compound & symmetry & theory & result \\
\hline
HINpTe & #160 & r²SCAN+rVV10 & electrons per atom (filled shells, Np 6d) 2.4; electrons per atom (filled shells, Np 5f) 4.0; band centre from the Fermi level (filled shells, Np 5f) -0.56 eV; electrons per atom (filled shells, H 1s) 1.1; band centre from the Fermi level (filled shells, H 1s) -3.37 eV; electrons per atom (filled shells, Te 5s) 1.7 \\
LaRhBi2 intermetallic & #15 & r²SCAN+rVV10 & electrons per atom (filled shells, La 5d) 2.1; band centre from the Fermi level (filled shells, La 5d) -2.19 eV; electrons per atom (filled shells, La 4f) 0.2; band centre from the Fermi level (filled shells, La 4f) -1.69 eV; electrons per atom (filled shells, Rh 4d) 8.4; band centre from the Fermi level (filled shells, Rh 4d) -2.48 eV \\
Li2ZnRhF8 & Cmmm & r²SCAN & electrons per atom (filled shells, Zn 3d) 9.9; band centre from the valence band top (filled shells, Zn 3d) -3.62 eV; electrons per atom (filled shells, Rh 4d) 6.6; band centre from the valence band top (filled shells, Rh 4d) -3.45 eV; electrons per atom (filled shells, F 2p) 5.6; band centre from the valence band top (filled shells, F 2p) -3.53 eV \\
TiWMn2 & P4/mmm & r²SCAN & electrons per atom (filled shells, Ti 3d) 2.9; band centre from the Fermi level (filled shells, Ti 3d) -2.09 eV; electrons per atom (filled shells, W 5d) 4.9; band centre from the Fermi level (filled shells, W 5d) -3.38 eV; electrons per atom (filled shells, Mn 3d) 6.0; band centre from the Fermi level (filled shells, Mn 3d) -1.97 eV \\
KLa2RuO6 & P21/c & r²SCAN & electrons per atom (filled shells, K 3p) 5.9; band centre from the valence band top (filled shells, K 3p) -12.14 eV; electrons per atom (filled shells, La 5d) 1.1; band centre from the valence band top (filled shells, La 5d) -2.77 eV; electrons per atom (filled shells, La 4f) 0.2; band centre from the valence band top (filled shells, La 4f) -1.86 eV \\
Ca2Mn(BO3)2 & C2/m & r²SCAN+U & electrons per atom (filled shells, Mn 3d) 5.2; band centre from the valence band top (filled shells, Mn 3d) -2.26 eV; electrons per atom (filled shells, B 2p) 1.1; band centre from the valence band top (filled shells, B 2p) -5.77 eV; electrons per atom (filled shells, O 2p) 5.1; band centre from the valence band top (filled shells, O 2p) -4.02 eV \\
Cs2H6N3Na & #84 & r²SCAN & electrons per atom (filled shells, Cs 5p) 6.0; band centre from the valence band top (filled shells, Cs 5p) -8.21 eV; electrons per atom (filled shells, N 2p) 4.5; band centre from the valence band top (filled shells, N 2p) -2.49 eV; electrons per atom (filled shells, H 1s) 0.4; band centre from the valence band top (filled shells, H 1s) -5.68 eV \\
Hf2Ni3Sn2 intermetallic & #160 & r²SCAN & electrons per atom (filled shells, Sn 5p) 3.2; band centre from the Fermi level (filled shells, Sn 5p) -3.70 eV \\
Mg2Co5InB2 (magnesium cobalt indium boride) & #127 & r²SCAN & electrons per atom (filled shells, Co 3d) 8.0; band centre from the Fermi level (filled shells, Co 3d) -1.62 eV; electrons per atom (filled shells, In 5s) 1.2; band centre from the Fermi level (filled shells, In 5s) -6.52 eV; electrons per atom (filled shells, In 5p) 2.7; band centre from the Fermi level (filled shells, In 5p) -3.45 eV \\
Au8In2Al intermetallic & #71 & r²SCAN & electrons per atom (filled shells, Al 3p) 2.6; band centre from the Fermi level (filled shells, Al 3p) -4.41 eV \\
PS4Sc6 & #63 & r²SCAN & electrons per atom (filled shells, Sc 3d) 2.0; band centre from the Fermi level (filled shells, Sc 3d) -2.81 eV; electrons per atom (filled shells, P 3p) 4.1; band centre from the Fermi level (filled shells, P 3p) -3.63 eV; electrons per atom (filled shells, S 3p) 4.7; band centre from the Fermi level (filled shells, S 3p) -5.45 eV \\
Ru2NbGa intermetallic & #123 & r²SCAN & electrons per atom (filled shells, Ga 4p) 2.1; band centre from the Fermi level (filled shells, Ga 4p) -4.26 eV \\